Within HSE12s, Hf₂SnS₅Te (P3m1, #156) (remark: doubtful: the average over energy may be far from the value at the Fermi level itself, and can even change the other way) is found to have a density of states within about 0.2 eV of the Fermi level of 0.092 states/eV per atom.
Within vdW-DF-cx, Cs₂PbF₂Br₄ (C2/m, #12) is found to have a formation energy of -1.88 eV per atom.